## rhombohedral GaCdSbS (R3m), -0.8% biaxial strain in the (11-20) plane
PBEsol results
strain-induced change in total energy: 1.620 meV atom⁻¹
average in-plane stress (tensile positive): -0.869 GPa

## 10H-ZnS, +0.75% biaxial strain in the (11-20) plane
r²SCAN results
strain-induced change in total energy: 0.965 meV atom⁻¹
average in-plane stress (tensile positive): 1.056 GPa

## rhombohedral Mo₂Ti₃Si₂C₇ (R3m), -2.25% biaxial strain in the (0001) plane
r2SCAN+rVV10 results
strain-induced change in total energy: 13.47 meV atom⁻¹
average in-plane stress (tensile positive): -8.389 GPa

## monoclinic ZnCd₂MgSO₃ (Pm), +0.8% uniaxial strain along [010]
PBEsol results
strain-induced change in total energy: 0.245 meV atom⁻¹
axial stress under uniaxial loading (tensile positive): 0.630 GPa

## rhombohedral GeSbSe₃ (R-3), +1% uniaxial strain along [1-100]
rVV10 results
strain-induced change in total energy: 0.447 meV atom⁻¹
axial stress under uniaxial loading (tensile positive): 0.514 GPa

## trigonal Pd₃Mg₂Sb (P-3m1), +1.2% biaxial strain in the (0001) plane
r²SCAN results
remark: doubtful
strain-induced change in total energy: 3.250 meV atom⁻¹

## monoclinic Pt₅Ta (C2/m), -1.5% biaxial strain in the (001) plane
MACE-MPA-0 (machine-learned potential) results
strain-induced change in total energy: 8.080 meV atom⁻¹
average in-plane stress (tensile positive): -5.506 GPa

## rock salt MgO, +3.6% biaxial strain in the (110) plane, other dimensions held
vdW-DF-cx results
strain-induced change in total energy: 27.95 meV atom⁻¹
average in-plane stress (tensile positive): 11.99 GPa

## tetragonal AuLa₂LiO₂Te₂ (P-4m2), +0.75% biaxial strain in the (001) plane
MS-B86bl results
strain-induced change in total energy: 0.596 meV atom⁻¹
average in-plane stress (tensile positive): 0.819 GPa

## B19 AuTi, +0.5% biaxial strain in the (001) plane
PET-OMat-S (machine-learned potential) results
strain-induced change in total energy: 0.473 meV atom⁻¹
average in-plane stress (tensile positive): 0.906 GPa

## monoclinic SnPbTeSe (P2₁/m), +1.2% shear strain between [100] and [010]
r²SCAN results
strain-induced change in total energy: 0.415 meV atom⁻¹
shear stress τ: 0.358 GPa

## monoclinic AlGaS₂Se (Cm), -2.4% uniaxial strain along [010]
LDA results
strain-induced change in total energy: 4.139 meV atom⁻¹
axial stress under uniaxial loading (tensile positive): -2.479 GPa

## Zn2SiO4 (I-42m), +0.5% uniaxial strain along [001]
rigid-ion Morse (force field) results
strain-induced change in total energy: 0.029 meV atom⁻¹
axial stress under uniaxial loading (tensile positive): 0.152 GPa

## monoclinic Cr₅Ti (C2/m), -2.4% biaxial strain in the (010) plane, other dimensions held
MACE-MPA-0 (machine-learned potential) results
strain-induced change in total energy: 19.53 meV atom⁻¹
average in-plane stress (tensile positive): -10.94 GPa

## trigonal ZnMg₂As₂ (P3m1), -2.25% biaxial strain in the (0001) plane
PBEsol results
strain-induced change in total energy: 9.622 meV atom⁻¹
average in-plane stress (tensile positive): -3.538 GPa

## tetragonal La₂GeMoO₈ (I-4), +0.8% biaxial strain in the (001) plane
SevenNet-0 (machine-learned potential) results
strain-induced change in total energy: 1.008 meV atom⁻¹
average in-plane stress (tensile positive): 1.434 GPa

## orthorhombic ZnBeSeTe (Pmm2), +1.5% uniaxial strain along [001], other dimensions held
PBEsol results
strain-induced change in total energy: 1.153 meV atom⁻¹
axial stress under uniaxial loading (tensile positive): 1.404 GPa

## 2H-MoTe₂ (P6₃/mmc), -0.5% uniaxial strain along [1-100]
rVV10 results
strain-induced change in total energy: 0.213 meV atom⁻¹
axial stress under uniaxial loading (tensile positive): -0.517 GPa

## orthorhombic SiC (I2₁2₁2₁), +1% biaxial strain in the (001) plane
vdW-DF3-opt2 results
strain-induced change in total energy: 1.955 meV atom⁻¹
average in-plane stress (tensile positive): 2.942 GPa

## AlVO4 (F-43m), +1% biaxial strain in the (001) plane
r2SCAN-L results
strain-induced change in total energy: 0.598 meV atom⁻¹
average in-plane stress (tensile positive): 0.741 GPa

## monoclinic Ac₂Cs₂SeS₃ (Pm), +0.8% uniaxial strain along [100]
PET-MAD-S 1.6 (machine-learned potential) results
strain-induced change in total energy: 0.363 meV atom⁻¹
axial stress under uniaxial loading (tensile positive): 0.436 GPa

## rhombohedral In₄ZnN₄S (R3m), +2% biaxial strain in the (0001) plane
r²SCAN results
strain-induced change in total energy: 10.09 meV atom⁻¹
average in-plane stress (tensile positive): 4.838 GPa

## monoclinic IrSbP (P2₁/c), +3% biaxial strain in the (001) plane
SevenNet-0 (machine-learned potential) results
strain-induced change in total energy: 14.91 meV atom⁻¹
average in-plane stress (tensile positive): 4.112 GPa

## wurtzite GaN (P6₃mc), +2% biaxial strain in the (10-10) plane
PBEsol results
strain-induced change in total energy: 10.67 meV atom⁻¹
average in-plane stress (tensile positive): 7.322 GPa